Calculated properties

| Formula | Space group | Method | Result |
|---|---|---|---|
| VTe4O12 | #1 | r2SCAN | electron effective mass m_n* (density of states) 2.5 m₀; effective DOS N_c (T = 300 K) 9.8e+19 per cm³; gap to the next-higher conduction band in the same spin channel 0.32 eV; density of states effective mass of holes 21 m₀; effective DOS N_v (T = 300 K) 2.4e+21 per cm³; VB1–VB2 splitting in the spin channel of the VBM 0.81 eV |
| YBO2Se | #36 | r2SCAN | electron effective mass m_n* (density of states) 2.2 m₀; effective DOS N_c (T = 300 K) 8.4e+19 per cm³; energy separation to the next conduction band 0.00 eV; hole effective mass m_h* 0.81 m₀; density of states effective mass of holes 1.9 m₀; effective DOS N_v (T = 300 K) 6.5e+19 per cm³ |
| HfO(SO4) | #62 | r2SCAN | electron effective mass m_n* (density of states) 1.7 m₀; effective DOS N_c (T = 300 K) 5.7e+19 per cm³; energy separation to the next conduction band 0.00 eV; hole effective mass m_h* 1.8 m₀; density of states effective mass of holes 7.8 m₀; effective DOS N_v (T = 300 K) 5.5e+20 per cm³ |
| NaPaP2 | #166 | r2SCAN | electron effective mass m_n* (density of states) 11 m₀; effective DOS N_c (T = 300 K) 9e+20 per cm³; energy separation to the next conduction band 0.08 eV; hole effective mass m_h* 1.2 m₀; density of states effective mass of holes 8.5 m₀; effective DOS N_v (T = 300 K) 6.2e+20 per cm³ |
| C34H30O8 | P-1 | r2SCAN+rVV10 | electron effective mass m_n* (density of states) 3.3 m₀; effective DOS N_c (T = 300 K) 1.5e+20 per cm³; energy separation to the next conduction band 0.35 eV; hole effective mass m_h* 4.0 m₀; density of states effective mass of holes 7.1 m₀; effective DOS N_v (T = 300 K) 4.7e+20 per cm³ |
| SiSe2 | I-42d | r2SCAN+rVV10 | electron effective mass m_n* (density of states) 1.4 m₀; effective DOS N_c (T = 300 K) 4.2e+19 per cm³; energy separation to the next conduction band 0.00 eV; hole effective mass m_h* 1.1 m₀; density of states effective mass of holes 2.9 m₀; effective DOS N_v (T = 300 K) 1.2e+20 per cm³ |
| BiCo3O8 | #12 | r2SCAN+U | electron effective mass m_n* (density of states) 1.2 m₀; effective DOS N_c (T = 300 K) 3.4e+19 per cm³; gap to the next-higher conduction band in the same spin channel 0.09 eV; hole effective mass m_h* 2.7 m₀; density of states effective mass of holes 3.9 m₀; effective DOS N_v (T = 300 K) 1.9e+20 per cm³ |
| Sr7Ag2Al6F34 | #12 | r2SCAN | electron effective mass m_n* (density of states) 1.1 m₀; effective DOS N_c (T = 300 K) 2.8e+19 per cm³; energy separation to the next conduction band 1.92 eV; density of states effective mass of holes 16 m₀; effective DOS N_v (T = 300 K) 1.7e+21 per cm³; ΔE(VB1–VB2) 0.04 eV |
| CsSc3(SeO3)2F6 | #164 | r2SCAN | electron effective mass m_n* (density of states) 4.0 m₀; effective DOS N_c (T = 300 K) 2e+20 per cm³; energy separation to the next conduction band 0.17 eV; hole effective mass m_h* 7.6 m₀; density of states effective mass of holes 17 m₀; effective DOS N_v (T = 300 K) 1.7e+21 per cm³ |
| CsTcF5 | #74 | r2SCAN | electron effective mass m_n* (density of states) 4.4 m₀; effective DOS N_c (T = 300 K) 2.3e+20 per cm³; gap to the next-higher conduction band in the same spin channel 0.33 eV; density of states effective mass of holes 38 m₀; effective DOS N_v (T = 300 K) 5.9e+21 per cm³; VB1–VB2 splitting in the spin channel of the VBM 0.56 eV |
| NiGeO3 | #51 | r2SCAN+U | electron effective mass m_n* (density of states) 0.34 m₀; effective DOS N_c (T = 300 K) 4.9e+18 per cm³; gap to the next-higher conduction band in the same spin channel 1.28 eV; hole effective mass m_h* 2.2 m₀; density of states effective mass of holes 2.3 m₀; effective DOS N_v (T = 300 K) 8.6e+19 per cm³ |
| CsC4O2N2H3S | C2/m | r2SCAN | electron effective mass m_n* (density of states) 7.5 m₀; effective DOS N_c (T = 300 K) 5.2e+20 per cm³; energy separation to the next conduction band 0.09 eV; hole effective mass m_h* 3.0 m₀; density of states effective mass of holes 3.3 m₀; effective DOS N_v (T = 300 K) 1.5e+20 per cm³ |